{"compound": "β-silicon nitride", "system": "(V_N–Ti_Si) defect complex, charge -3, spin 1, on the N site with 3 Si at a mean 1.74 Å, about Cs symmetry, nucleus: Si with 4 N at 1.65 to 1.76 Å, 3.31 Å from the atom with the most spin, mean of 2 alike", "method": "HSE", "remark": "the ground state is unsure; the isotropic part lacks core polarization", "weakest principal silicon-29 hyperfine coupling [MHz]": -21.6, "intermediate-magnitude principal value of the ²⁹Si hyperfine tensor [MHz]": -22.1, "silicon-29 hyperfine interaction along the principal axis of strongest coupling [MHz]": -24.9}
{"compound": "amorphous InGaZnO4 (cooled at 3 K/ps)", "system": "O atom (of a hydroxyl; neighbours Zn at 1.99 Å (which has 4 O), In at 2.32 Å (6 O); H at 0.962 Å; 0.96 Å from the defect) at interstitial H (charge -1; as a hydroxyl; nearest metals Zn at 2.5 Å, Ga at 2.7 Å, Ga at 2.8 Å, Zn at 2.8 Å and In at 2.9 Å)", "method": "r²SCAN", "remark": "not checked against measurements; a learned potential made the glass; metals trap two of the electrons, and in HSE06 such forms are almost never as stable as charge +1; without the cell's charged background, about 0.2 eV higher per unit of positive charge; with the core hole its sign may differ", "initial-state contribution to the O 1s binding energy shift from the average over O atoms in the defect-free film [eV]": -0.32, "initial-state chemical shift of the O 1s XPS binding energy from the same atom's defect-free value [eV]": 0.15}
{"compound": "amorphous SiO2 with 4.1 OH/nm²", "system": "reaction O-H* + AlMe2(OiPr) → O-AlMe(OiPr)* + CH4 (AlMe2(OiPr) = isopropoxodimethylaluminium) at a full inhibitor layer of bis(dimethylamino)dimethylsilane (bound by SiMe2(NMe2)2 + H* → SiC4H12N* + C2H7N; 2.1 per nm²), surface cell area 1.45 nm², p = 10 Pa", "method": "transition-state theory on HSE06-D3(BJ)//r²SCAN+rVV10", "remark": "not checked against measurements; one patch of a glass that a learned potential made; the slab has a lower form; with estimated vibrations", "log10 of the net turnover frequency in s⁻¹ at 150 °C, neglecting competing reactions": -2.5, "log10 of the net turnover frequency in s⁻¹ at 250 °C, neglecting competing reactions": -2.5, "log10 of the net turnover frequency in s⁻¹ at 350 °C, neglecting competing reactions": -2.5}
{"compound": "NiSi(010) (clean surface, Pnma indexing, b = shortest axis)", "system": "O atom (in OH; bonded to H, and to Si of the surface) of reacted CF3COOH (split into OH (on Si) and C2F3O (on Ni and Si)), surface coverage 0.89 nm⁻²", "method": "r²SCAN on r²SCAN+rVV10 geometries", "remark": "the thin slab distorts; the surface is metastable, as it has a lower form; other products may be lower", "atoms-in-molecules (AIM) charge on O in the ground state [e]": -1.47, "O Bader charge (core-hole state, incl. hole charge) [e]": -0.91, "core-hole-induced increase in the adsorbate's Bader electron count (overestimates CT)": 0.37}
{"compound": "AuCu3-type YSn3", "space_group": "Pm-3m", "system": "r2SCAN structure", "method": "HSE06 + Boltzmann transport with a constant mean free path", "remark": "the same calculation in r2SCAN missed its lab check; the mean Hall coefficient's sign depends on the scattering that is assumed", "normal Hall coefficient at 295 K (low field, negative for n-type conduction) [×10⁻¹⁰ m³/C]": -0.372}
{"compound": "missing O atom near the interface of amorphous ZrO2 with amorphous SiO2", "system": "0.3 Å into the amorphous ZrO2 from interface 1, total charge +1, reaction: H in the O vacancy → the vacancy + H on a nearby anion", "method": "HISS", "remark": "one path at one site in one model; may include a change elsewhere in the stack; not checked against measurements", "forward barrier height [eV]": 2.26, "activation energy of the reverse reaction [eV]": 0.18, "reaction energy [eV]": 2.07}
{"compound": "amorphous Ga2O3", "system": "O atom (bonded to 3 Ga; 3.39 Å from the defect) at an O vacancy (charge +2; the missing O was bonded to 3 Ga; nearest metals Ga at 2.1 Å, Ga at 2.4 Å, Ga at 3.0 Å, Ga at 3.2 Å and Ga at 3.5 Å)", "method": "LAK on r²SCAN geometries", "remark": "such values missed their lab check; a learned potential made the glass; the structure isn't a minimum in HSE06; includes a lasting rearrangement of the glass", "¹⁷O quadrupole coupling constant (C_Q) [MHz]": 6.28}
{"compound": "SiF4 adsorbed on Si(100)-(2×1), with one NH2 and one H on each dimer, and every NH2 on the same side of the row", "system": "coverage 0.85 per nm², intact", "method": "r²SCAN+rVV10", "remark": "not checked against measurements", "adsorbate binding energy Eb (more negative = stronger binding) [eV]": -0.66}
{"compound": "O-covered Mo(110) (0.50 ML, threefold sites, 2×1)", "system": "C atom (in C2H5; bonded to 2 H and C, and to 2 Mo of the surface) of reacted AlEt3 (split into C4H10Al (on O) and C2H5 (on Mo)), surface coverage 0.89 nm⁻²", "method": "RPBE ΔSCF on r²SCAN+rVV10 geometries", "remark": "not checked against measurements; other products may be lower", "core-level C 1s binding-energy shift (relative to C bonded to 2 H, C and Al in gaseous AlEt3, after adding the adsorbate-free surface's work function) [eV]": -0.81}
{"compound": "Ge-Si bond oxidation in SiGe (modeled as a GeH(GeH3)2-SiH3 cluster) by peracetic acid (PAA) in aqueous solution", "system": "one-step oxidation, [etchant] = 1 M, 3 extra explicit H2O", "method": "ωB97M-V/C-PCM//B3LYP-D4", "remark": "this method missed its lab check; ωB97M-V's barriers for Ge and SiGe are far above those from measured etch rates", "ΔG‡(25 °C, largest rise from reactants or any earlier minimum) [kJ mol⁻¹]": 122.5, "common logarithm of the transition-state theory (TST) rate per bond per second in 1 molar etchant at 25 °C": -8.7}
{"compound": "magnesium aluminate spinel", "system": "Cu_Al defect", "method": "DD-RSH-CAM", "remark": "less sure for a partly filled d or f shell; the host's gap may be too wide; this method missed its lab check", "donor level (0/1+) above Ev [eV]": 1.45, "donor ionization energy (0/1+) [eV]": 7.78, "acceptor ionization energy (1-/0) [eV]": 3.79, "acceptor level (1-/0) below Ec [eV]": 5.45, "double acceptor level (2-/1-) above Ev [eV]": 7.83, "double acceptor level (2-/1-) below Ec [eV]": 1.41}
{"compound": "RuCl2(CO)3 adsorbed on Ru(0001)", "method": "r²SCAN+rVV10//rev-vdW-DF2", "remark": "the same calculation in rev-vdW-DF2 missed its lab check; some starts fell apart, so it may be short-lived", "adsorption energy ΔE_ads (exothermic negative) [eV]": -5.38, "E_f [Ru(s)/CH4(g)/H2O(g)/HCl(g)/H2(g) references] [eV]": 1.40}
{"compound": "monoclinic zirconia", "system": "(Ge_Zr–C_O) defect complex, charge -2, on the O site with 4 Zr at 2.15 to 2.27 Å, atom: Ge with 3 O at 1.82 to 1.93 Å and 1 C at 1.90 Å, part of the defect", "method": "HSE06 ΔSCF on r²SCAN geometries", "remark": "such values missed their lab check", "Ge 2p binding energy minus that of germanium substituting for zirconium in charge state 0 [eV]": -1.27}
{"compound": "reaction Si2H6* → 2 SiH3* on Si-terminated C54-TiSi2(111) precovered with 3.7 N(CH3)2 per nm²", "system": "surface cell area 1.36 nm²", "method": "RPBE//rev-vdW-DF2", "remark": "the layer rearranges into a higher form than its reference, and a lower one may exist", "reverse reaction barrier with respect to separately adsorbed products [eV]": 0.70, "TS energy vs. gas-phase reactant [eV]": 1.86}
{"compound": "the gas-phase reaction CH3CH2SH + Si(CH3)(OSiH3)3 → CH4 + Si(OSiH3)3(SCH2CH3)", "system": "second reactant: a molecular model of a methyl; surface modeled: a low-k organosilicate", "method": "ωB97X-D3(BJ)", "reaction entropy ΔSr (298 K, 1 bar) [J/(mol K)]": -36.7, "ZPE correction to ΔH_rxn [kJ mol⁻¹]": 3.2}
{"compound": "gaseous Si3H8", "method": "ωB97X-D3(BJ)", "dipole moment [D]": 0.11}